Computed values

DFT-r2SCAN predicts that Na<sub>2</sub>Pd<sub>6</sub>Si (#225) has a density of 7.87 g/cm³, a cohesive energy of 3.82 eV/atom and a states at Fermi level of 0.309 per eV per atom. DFT-r2SCAN gives Co5Rh16Ge7 (P4/mmm) a density of 10.28 g/cm³, an energy above competing phases of 58 meV/atom, a cohesive energy of 5.22 eV/atom and a states at Fermi level of 0.45 per eV per atom. DFT (LDA) gives scandium aluminate (ScAlO<sub>3</sub>) (#148) a density of 4.10 g/cm³ and an energy above competing phases of 68 meV/atom. Measurements on ScAlO3 (perovskite, Pnma) find a density of 4.28 g/cm³. DFT-PBEsol gives PrRuSi (#129) a density of 7.35 g/cm³ and a states at Fermi level of 0.68 per eV per atom. DFT-r2SCAN predicts that KHf2N3 (P63/mmc) has a density of 8.76 g/cm³, an energy above competing phases of -135 meV/atom and a cohesive energy of 6.30 eV/atom. DFT-r2SCAN predicts that cubic zirconia (#225) has a density of 6.21 g/cm³, an energy above competing phases of 56 meV/atom and a cohesive energy of 7.48 eV/atom. In experiments on ZrO2 (Fm-3m), the density is 5.89 g/cm³ (cubic, single crystal). In experiments on ZrO2 (phase not stated), the cohesive energy is 7.6 eV per atom. DFT-r2SCAN gives Al<sub>4</sub>Sn<sub>3</sub>Ta<sub>3</sub>S<sub>20</sub> (#1) a density of 4.20 g/cm³, an energy above competing phases of 88 meV/atom, a cohesive energy of 4.42 eV/atom and a states at Fermi level of 0.28 per eV per atom. r2SCAN+rVV10 predicts that K7LiSi8 (Pa-3) has a density of 1.76 g/cm³, an energy above competing phases of -20 meV/atom and a cohesive energy of 3.09 eV/atom. DFT-r2SCAN predicts that Cu2Nb3O10 (P21/c) has a density of 5.60 g/cm³, an energy above competing phases of 68 meV/atom, a cohesive energy of 5.86 eV/atom and a states at Fermi level of 0.13 per eV per atom. r2SCAN+rVV10 predicts that Cs<sub>3</sub>Ta<sub>14</sub>W<sub>8</sub>Sn<sub>2</sub>Sb<sub>4</sub> (#12) has a density of 12.10 g/cm³, an energy above competing phases of 80 meV/atom, a cohesive energy of 6.74 eV/atom and a states at Fermi level of 0.61 per eV per atom. DFT-r2SCAN predicts that HfAu<sub>3</sub> (#139) has a density of 17.71 g/cm³, an energy above competing phases of 57 meV/atom, a cohesive energy of 4.61 eV/atom and a states at Fermi level of 0.43 per eV per atom. r2SCAN+U+rVV10 gives Fe<sub>2</sub>Cr<sub>3</sub>O<sub>12</sub> (#14) a density of 3.25 g/cm³ and an energy above competing phases of 15 meV/atom. r2SCAN+rVV10 predicts that Cs4Sb4TeSe4S3 (P-1) has a density of 4.63 g/cm³, an energy above competing phases of 9 meV/atom and a cohesive energy of 3.13 eV/atom. DFT-r2SCAN predicts that beta-HfNBr (R-3m) has a density of 7.92 g/cm³, an energy above competing phases of -150 meV/atom and a cohesive energy of 6.07 eV/atom. DFT-r2SCAN predicts that BaMg<sub>2</sub>N<sub>2</sub> (#164) has a density of 4.53 g/cm³, an energy above competing phases of 80 meV/atom and a cohesive energy of 3.76 eV/atom. DFT-r2SCAN gives Ca2GeO4 (Fd-3m) a density of 3.98 g/cm³, an energy above competing phases of 150 meV/atom and a cohesive energy of 5.43 eV/atom. In experiments on Ca2GeO4 (γ, olivine type, Pnma), the density is 3.53 g/cm³. r2SCAN+rVV10 gives AgNO3 (Pbca) a density of 4.62 g/cm³, an energy above competing phases of -66 meV/atom and a cohesive energy of 3.64 eV/atom. In experiments on it, the density is 4.352 g/cm³ (given as specific gravity). DFT-r2SCAN predicts that Nb<sub>9</sub>O (#229) has a density of 8.36 g/cm³, an energy above competing phases of 37 meV/atom, a cohesive energy of 6.48 eV/atom and a states at Fermi level of 1.12 per eV per atom. r2SCAN+rVV10 gives MgCd3Te4 (P-43m) a density of 5.28 g/cm³, an energy above competing phases of 2 meV/atom and a cohesive energy of 2.62 eV/atom. DFT-r2SCAN gives Ac<sub>3</sub>SiS<sub>2</sub> (#51) a density of 6.98 g/cm³, an energy above competing phases of 27 meV/atom, a cohesive energy of 5.33 eV/atom and a states at Fermi level of 0.31 per eV per atom. r2SCAN+rVV10 gives Be<sub>2</sub>GaAlSbAsTe<sub>2</sub> (#4) a density of 4.90 g/cm³, an energy above competing phases of 52 meV/atom and a cohesive energy of 3.56 eV/atom. r2SCAN+rVV10 predicts that KHTe<sub>2</sub>O<sub>6</sub>F<sub>2</sub> (#1) has a density of 4.39 g/cm³, an energy above competing phases of 30 meV/atom and a cohesive energy of 3.73 eV/atom. DFT-r2SCAN gives BaMg<sub>2</sub>Ga<sub>2</sub>N<sub>4</sub> (#83) a density of 5.26 g/cm³, an energy above competing phases of -23 meV/atom and a cohesive energy of 4.16 eV/atom. DFT-r2SCAN gives HfB2O5 (P3121) a density of 6.97 g/cm³, an energy above competing phases of 126 meV/atom and a cohesive energy of 7.03 eV/atom.